First-principles data

gaseous Mn(MeCp), name: (methylcyclopentadienyl)manganese; G0W0@ωB97X-D3(BJ)//ωB97X-D3(BJ) (remark: not checked against measurements); negative of the energy of occupied level 7 relative to vacuum, counted from the highest, degenerate levels grouped 12.2 eV; negative of the energy of occupied level 8 relative to vacuum, counted from the highest, degenerate levels grouped 12.3 eV; negative of the energy of occupied level 9 relative to vacuum, counted from the highest, degenerate levels grouped 12.3 eV; negative of the energy of occupied level 10 relative to vacuum, counted from the highest, degenerate levels grouped 12.4 eV; negative of the energy of occupied level 11 relative to vacuum, counted from the highest, degenerate levels grouped 12.6 eV; negative of the energy of occupied level 12 relative to vacuum, counted from the highest, degenerate levels grouped 12.8 eV